First-principles data

SnGeTe3 (space group #14)
functional: rSCAN
theoretical direct band gap: 0.543 eV

La3Cu3Sb4 (space group #220), at 6 GPa
functional: HSE06
theoretical direct band gap: 0.655 eV
median optical transition energy: 2.569 eV

Cu2TiSe2Te (space group Imm2)
functional: LDA
theoretical direct band gap: 0.425 eV

As8S9 (space group #166)
functional: mTASK
theoretical direct band gap: 0.445 eV